diffusion of the Ge interstitial or interstitialcy along the Σ5 (310)[001] symmetric tilt grain boundary in diamond-cubic Si, charge 0 | r²SCAN (remark: not checked against measurements) | segregation energy relative to the same defect in bulk Si (negative = favorable): -1.42 eV